r²SCAN+U+rVV10 predicts that C4H12Cu3Mo2N2O10 (P-1, no. 2) has a Bader volume averaged over N sites of 9.9 Å3, a Bader volume averaged over H sites of 4.5 Å3, a Bader volume averaged over Cu sites of 9.5 Å3, a Bader volume averaged over Mo sites of 10.3 Å3, a Bader volume averaged over C sites of 7.4 Å3 and a Bader volume averaged over O sites of 14.0 Å3. r²SCAN+rVV10 gives C16H30Al2N2O2 (P-1, no. 2) a Bader volume averaged over N sites of 13.6 Å3, a Bader volume averaged over H sites of 6.6 Å3, a Bader volume averaged over Al sites of 4.5 Å3, a Bader volume averaged over C sites of 10.8 Å3 and a Bader volume averaged over O sites of 16.7 Å3. r2SCAN predicts that Ba4In3Al (Pmm2, no. 25) has a Bader volume averaged over Ba sites of 34.8 Å3, a Bader volume averaged over In sites of 47.6 Å3 and a Bader volume averaged over Al sites of 43.2 Å3. r²SCAN+rVV10 predicts that Ba3Y3MgSe8 (R-3m, no. 166) has a Bader volume averaged over Ba sites of 27.9 Å3, a Bader volume averaged over Y sites of 15.6 Å3, a Bader volume averaged over Mg sites of 6.6 Å3 and a Bader volume averaged over Se sites of 38.4 Å3. r²SCAN+rVV10 gives RbNa2LiCl4 (Cmcm, no. 63) a Bader volume averaged over Rb sites of 27.2 Å3, a Bader volume averaged over Na sites of 9.2 Å3, a Bader volume averaged over Li sites of 3.4 Å3 and a Bader volume averaged over Cl sites of 35.7 Å3. r2SCAN gives CeCoGeH (P4/nmm, no. 129) a Bader volume averaged over Ce sites of 19.7 Å3, a Bader volume averaged over Co sites of 13.6 Å3, a Bader volume averaged over Ge sites of 20.1 Å3 and a Bader volume averaged over H sites of 8.0 Å3. r²SCAN+rVV10 predicts that C6H8Ag5N3O11S2 (C2/m, no. 12) has a Bader volume averaged over Ag sites of 19.5 Å3, a Bader volume averaged over C sites of 8.1 Å3, a Bader volume averaged over O sites of 14.0 Å3, a Bader volume averaged over N sites of 11.5 Å3, a Bader volume averaged over H sites of 3.9 Å3 and a Bader volume averaged over S sites of 5.1 Å3. r²SCAN+rVV10 predicts that Ag2As2Se5 (C2/m, no. 12) has a Bader volume averaged over Ag sites of 19.8 Å3, a Bader volume averaged over As sites of 24.5 Å3 and a Bader volume averaged over Se sites of 28.1 Å3. r2SCAN predicts that Ba2Pt5Cu5 (Pmmm, no. 47) has a Bader volume averaged over Ba sites of 22.4 Å3, a Bader volume averaged over Pt sites of 20.9 Å3 and a Bader volume averaged over Cu sites of 12.6 Å3. r2SCAN gives Fe3N (triiron nitride) (C2221, no. 20) a Bader volume averaged over Fe sites of 11.0 Å3 and a Bader volume averaged over N sites of 8.9 Å3. r²SCAN+rVV10 gives Ca4Pd3Bi8 (P-4m2, no. 115) a Bader volume averaged over Ca sites of 14.6 Å3, a Bader volume averaged over Pd sites of 22.6 Å3 and a Bader volume averaged over Bi sites of 35.1 Å3. r2SCAN predicts that La2MgGa (Cmcm, no. 63) has a Bader volume averaged over La sites of 28.3 Å3, a Bader volume averaged over Mg sites of 17.4 Å3 and a Bader volume averaged over Ga sites of 37.8 Å3.